{"compound": "A-type La2O3", "system": "defect pair of a Ge substitutional on La and a Si substitutional on La, charge -1, spin 1/2, about C1 symmetry, nucleus: La with 7 O at 2.39 to 2.88 Å, 3.48 Å from the atom with the most spin", "method": "DFT-HSE06", "remark": "this charge is never the stable one; the isotropic part lacks core polarization", "smallest-magnitude principal value of the HFC tensor A(¹³⁹La) [MHz]": 50.5, "middle eigenvalue of the ¹³⁹La hyperfine interaction tensor (ordered by absolute value) [MHz]": 51.2, "eigenvalue of the ¹³⁹La hyperfine interaction tensor with the largest absolute value [MHz]": 88.7}